Calculated properties

r2SCAN+rVV10 gives the reaction O-H* + Ru(PhEt)(Et-chd) → O-Ru(Et-chd)(PhEt·H)* (Ru(PhEt)(Et-chd) = (1-ethyl-1,4-cyclohexadiene)(ethylbenzene)ruthenium) on hydroxylated m-ZrO<sub>2</sub>(-111) surface (4.5 bridging OH/nm²) (1.33 nm² cell) an interatomic distance across the newly formed H–C bond in the relaxed product of 1.18 Å and an interatomic distance across the newly formed Ru–O bond in the relaxed product of 2.22 Å.
B2GP-PLYP-D3(BJ)//ωB97X-D3(BJ) gives gaseous SiH2FBr (name: bromofluorosilane) (remark: not checked against measurements) an adiabatic electron affinity (AEA) of 0.05 eV and a VDE of the anion of 2.35 eV.
ωB97X-D3(BJ) gives gaseous SnCl2(OEt)⁺ (singlet, cation of: dichloro(ethoxo)tin) (remark: the ion is at best metastable) a Hirshfeld charge on Sn of 0.92 e, a least positive chlorine partial atomic charge (Hirshfeld) of 0.01 e, a maximum Cl partial atomic charge (Hirshfeld) of 0.03 e and a net Hirshfeld charge on the ethoxide ligand of 0.04 e.
r2SCAN+rVV10 gives the reaction [CH2O]* + HfI4 → I* + [CH2O]HfI3* at a full inhibitor layer of trimethoxy(propyl)silane (bound by Si(nPr)(OMe)3 → SiC5H13O2* + CH2O* + ½ H2; 2.0 per nm²) on bare W(110) (1.48 nm² cell) (remark: not checked against measurements; from a constrained structure, not a true saddle; the true top may be higher) a transition-state energy referenced to the reactants at infinite separation of 0.16 eV and a transition-state energy relative to the adsorbed state of 0.89 eV.
r2SCAN + spin-orbit coupling predicts that Sr<sub>3</sub>Rh<sub>8</sub>B<sub>6</sub> (Fmmm, No. 69) (r2SCAN structure, axes a < b < c) has a Fermi velocity averaged over the Fermi surface of 4.74 ×10⁵ m/s.
LAK on r2SCAN geometries gives Al-doped Ge (Fd-3m, 2.0×10²⁰ cm⁻³, 0.463 at.% substitutional Al) (periodic array of neutral dopants, at the undoped r2SCAN lattice, no spin-orbit coupling, conduction band edge taken at L) (remark: not checked against measurements) a distance of the Fermi level below the top of the valence band when as many holes are added to the undoped host's rigid bands of 0.150 eV and a Fermi-level density of states N(E<sub>F</sub>) for the same number of holes in rigid host bands of 2.1e+21 per eV per cm³.
ωB97M-V//ωB97X-D3(BJ) gives gaseous Te(vinyl)Cl (name: chloro(vinyl)tellurium) a contribution of tellurium 5p atomic orbitals to the molecular orbital holding the excess electron in the relaxed anion of 68 %, a contribution of chlorine 3p atomic orbitals to the molecular orbital holding the excess electron in the relaxed anion of 27 % and a root-mean-square (RMS) radius of the orbital occupied by the extra electron in the geometry-optimized anion of 2.1 Å.
transition-state theory on rev-vdW-DF2//r2SCAN+rVV10 predicts that the reaction Mo(cht)(CO)3 → Mo(cht)(CO)2* + CO* (Mo(cht)(CO)3 = tricarbonyl(cycloheptatriene)molybdenum) at a full inhibitor layer of trimethoxy(propyl)silane (bound by Si(nPr)(OMe)3 → SiC5H13O2* + CH2O* + ½ H2; 2.0 per nm²), less one molecule per cell, on bare Mo(110) surface (1.54 nm² cell, gas at 10 Pa) (remark: not checked against measurements; a spectator ligand has slipped on or left its metal; an unconfirmed saddle; the inhibitors move aside, over an unknown barrier; with estimated vibrations) has a log10(k<sub>rev</sub>/s⁻¹) at 250 °C of 12.6 and a log10 of the reactive sticking probability at 250 °C of 0.0.
optB88-vdW//r2SCAN+rVV10 predicts that the reaction MeSO3H → O3SMe* + H* (by O-H scission, with the H going to the surface's N; MeSO3H = methanesulfonic acid) on clean TiN(100) surface (1.16 nm² cell) (remark: not checked against measurements; its electronic state is in doubt) has a ΔE, separated reactants → adsorbed products of -2.27 eV.
RPBE//rev-vdW-DF2 predicts that Rh(111) with adsorbed SiH (remark: the same calculation in rev-vdW-DF2 missed its lab check) has a formation energy w.r.t. SiH<sub>4</sub>(g) + H<sub>2</sub>(g) of -1.40 eV.
transition-state theory on r2SCAN+rVV10 gives the etch step *AlF3 + HF(g) → *AlF3-F + H (on 1 O) (HF splitting its H-F bond) on fluorinated α-Al2O3(0001), with 15.3 bridging F per nm² (1.37 nm² cell) (remark: not checked against measurements; a lower path may exist; a surface atom is also pulled from its site) a log10 of the elementary-step rate per free surface site in s⁻¹ from the gas at p = 1 Torr and T = 25 °C of -58.9, a log10 of the elementary-step rate per free surface site in s⁻¹ from the gas at p = 1 Torr and T = 250 °C of -32.4, a log10 of the elementary-step rate per free surface site in s⁻¹ from the gas at p = 1 Torr and T = 600 °C of -18.3 and a log10 of the elementary-step rate constant in s⁻¹ from the adsorbed state at T = 25 °C of -52.6.
DD-RSH-CAM predicts that Ca replacing Ti in anatase (TiO<sub>2</sub>) has a charge-state transition level (2+/+) referenced to the VBM of 1.42 eV, a charge-state transition level (2+/+) under the CBM of 3.24 eV, a charge-state transition level (+/-) referenced to the VBM of 1.57 eV, a charge-state transition level (+/-) under the CBM of 3.09 eV, a charge-state transition level (-/2-) referenced to the VBM of 1.96 eV and a charge-state transition level (-/2-) under the CBM of 2.70 eV.